Computed values

HSE predicts that rubidium magnesium hydride (R$\bar{3}$m) has a calculated energy band gap of 3.82 eV.
CAM-B3LYP+SOC gives In$_2$Ti$_2$O$_7$ (C2/m) a calculated energy band gap of 7.95 eV.